First-principles data

a single O adatom on bare TiC(100) was studied in r2SCAN+rVV10, where its distance to the nearest C atom (at its lowest site) equals 1.36 Å, its height above the clean surface's outermost atom (at its lowest site) equals 1.15 Å, its Bader charge (at its lowest site) equals -1.15 e and its magnitude of its Hirshfeld spin moment (at its lowest site) equals 0.00 μB.